formula & case & theory & remark & surface binding energy of the adsorbate, E_b (negative if bound) [eV] & formation energy referenced to gas-phase CH4, H2O and H2 [eV] \\
\hline
molecularly adsorbed H(acac) on Ru(0001) & Hacac: acetylacetone (enol) & rev-vdW-DF2 & this method missed its lab check & -1.78 & 3.52 \\